Simulation summary

Q: What does r2SCAN meta-GGA give for Ti₃C₂P [P6₃/mmc, no. 194]?
A: The E_f is -1.1 eV atom⁻¹.

Q: What does r2SCAN meta-GGA give for LiSr₂O₂Cl [R3̄m, no. 166]?
A: The B0 is 53 GPa.